First-principles data

PBEsol gives TaHfSi₂P₂ (P4mm) (fixed TaNbSi₂P₂ cell) a near-Fermi-level density of states (DOS, window half-width ≈ 0.2 eV) of 0.202 states/eV per atom, a ħω_p (directional average) of 4.112 eV, an in-plane Drude plasma frequency of 4.747 eV, a c-axis unscreened plasma energy of 2.376 eV, a bulk resistivity × MFP, directional mean of 20.59 10⁻¹⁶ Ω m² and a bulk resistivity × MFP, basal plane of 15.93 10⁻¹⁶ Ω m².
PBEsol predicts that Hg₂SeTe (Pmmn) (fixed Sn₂SeTe cell) has a mean nearest-neighbour distance of 2.957 Å and an average Hg-site bond length (6 nearest neighbors) of 3.059 Å.
HSE06 predicts that Cs₃H₂F (Immm) (at a pressure of 1.5 GPa) (remark: without LO-TO splitting) has a highest Γ-point phonon frequency of 669 cm-1.
HSE06 gives NiC₂N₂S₂ (P1̄) a total magnetic moment per atom of 0.00 μB per atom.